First-principles data

According to DFT-r2SCAN, monoclinic In5Sn2 (space group C2/m, No. 12) (remark: doubtful) has an average DOS within approximately ±0.2 eV of the Fermi level of 0.422 states/eV per atom.
At the DFT-HSE06 level, the (110) surface plane of cubic ScAgZn2 (space group Fm-3m, No. 225) (4.5 Å film) shows an average DOS within approximately ±0.2 eV of the Fermi level of 0.448 states/eV per atom.
At the DFT-r2SCAN level, a (110) slab of Ti2TaIr (about 9 Å thick, with Ni for the outermost Ir) shows an average DOS within approximately ±0.2 eV of the Fermi level of 0.865 states/eV per atom.
According to N12, a (100) slab of RuAl8 (about 13 Å thick ({110} on the underlying cubic axes)) has an average DOS within approximately ±0.2 eV of the Fermi level of 0.411 states/eV per atom.
According to r²SCAN+D3(BJ)-ATM, the (010) surface plane of monoclinic V2Ti2O7 (space group C2/m, No. 12) (12.8 Å film) has an average DOS within approximately ±0.2 eV of the Fermi level of 0.301 states/eV per atom, a spin polarisation in the vicinity of the Fermi level of 99.99 % and a maximum atom-resolved spin moment of 1.821 μ_B.
At the DFT-PBEsol level, the (110) surface plane of tetragonal Ti5NiGa4 (space group P4/mmm, No. 123) (5.9 Å film) (remark: doubtful) shows an average DOS within approximately ±0.2 eV of the Fermi level of 1.113 states/eV per atom.
According to HSE12s, the (11-20) surface plane of trigonal Hf2TaC2N (space group P3m1, No. 156) (4.8 Å film) has an average DOS within approximately ±0.2 eV of the Fermi level of 0.315 states/eV per atom.
At the DFT-HSE06 level, the (010) surface plane of orthorhombic TiCoAs (space group Pnma, No. 62) (7.3 Å film) shows an average DOS within approximately ±0.2 eV of the Fermi level of 0.399 states/eV per atom.
At the r²SCAN+SOC level, the (100) surface of Au2Pd3Sn2 (space group C2/m) (9.0 Å film) shows an average DOS within approximately ±0.2 eV of the Fermi level of 0.401 states/eV per atom.
According to DFT-HSE06, the (100) surface plane of tetragonal Lu2Au2Sn (space group P42/mnm, No. 136) (11.6 Å film) has an average DOS within approximately ±0.2 eV of the Fermi level of 0.491 states/eV per atom.
According to r²SCAN+rVV10, tetragonal TaCo4Ga3 (space group I4/mmm, No. 139) has an average DOS within approximately ±0.2 eV of the Fermi level of 0.284 states/eV per atom, a spin polarisation in the vicinity of the Fermi level of 15.41 % and a maximum atom-resolved spin moment of 0.816 μ_B.
According to DFT-PBEsol, the (110) surface plane of tetragonal Hf4CoAg (space group P4/mmm, No. 123) (4.5 Å film) has an average DOS within approximately ±0.2 eV of the Fermi level of 1.123 states/eV per atom and a maximum atom-resolved spin moment of 0.000 μ_B.
According to DFT-r2SCAN, the (110) surface plane of tetragonal Fe3Co2Ni (space group P4mm, No. 99) (5.2 Å film) has an average DOS within approximately ±0.2 eV of the Fermi level of 0.844 states/eV per atom, a spin polarisation in the vicinity of the Fermi level of -66.01 % and a maximum atom-resolved spin moment of 3.086 μ_B.
At the rev-vdW-DF2 level, a free-standing 2D crystal of monoclinic ZrSnSe4 (space group P2/m, No. 10) (1 layer) shows an average DOS within approximately ±0.2 eV of the Fermi level of 0.217 states/eV per atom.
At the DFT (LDA) level, the (110) surface plane of monoclinic CaIrB (space group C2/m, No. 12) (10.9 Å film) shows an average DOS within approximately ±0.2 eV of the Fermi level of 0.310 states/eV per atom.
At the HISS level, the (110) surface of Fe3CoPt4 (space group P4/mmm) (7.6 Å film) (remark: doubtful: the cells may be in different spin or electronic states, so their differences needn't come from the stated change) shows an average DOS within approximately ±0.2 eV of the Fermi level of 0.269 states/eV per atom, a spin polarisation in the vicinity of the Fermi level of -36.42 % and a maximum atom-resolved spin moment of 3.604 μ_B.
According to r²SCAN+SOC, the (001) surface plane of monoclinic PdNi2Sn4 (space group C2/m, No. 12) (10.1 Å film) has an average DOS within approximately ±0.2 eV of the Fermi level of 0.551 states/eV per atom.
According to DFT-r2SCAN, a (110) slab of PtHg (about 8 Å thick, with Cd for the outermost Hg) has an average DOS within approximately ±0.2 eV of the Fermi level of 0.307 states/eV per atom.
According to DFT-HSE06, SrTaIr (space group P4/nmm) has an average DOS within approximately ±0.2 eV of the Fermi level of 0.503 states/eV per atom.
According to MS-B86bl, the (100) surface plane of orthorhombic Pd2SnP (space group Pnma, No. 62) (13.8 Å film) has an average DOS within approximately ±0.2 eV of the Fermi level of 0.399 states/eV per atom.
At the DFT-r2SCAN level, the (100) surface plane of tetragonal MnFe3 (space group I4/mmm, No. 139) (6.9 Å film) shows an average DOS within approximately ±0.2 eV of the Fermi level of 0.855 states/eV per atom, a spin polarisation in the vicinity of the Fermi level of -53.10 % and a maximum atom-resolved spin moment of 3.812 μ_B.
According to r²SCAN+SOC, the (010) surface plane of orthorhombic LaYIrGa (space group Amm2, No. 38) (10.4 Å film) has an average DOS within approximately ±0.2 eV of the Fermi level of 0.805 states/eV per atom.
At the DFT-HSE06 level, a (10-10) slab of RhIn2 (about 13 Å thick, with Al for the outermost In) shows an average DOS within approximately ±0.2 eV of the Fermi level of 0.324 states/eV per atom.
According to MS-B86bl, the (110) surface of Ca3Mg4Sc (space group P4/mmm) (10.7 Å film) has an average DOS within approximately ±0.2 eV of the Fermi level of 0.925 states/eV per atom.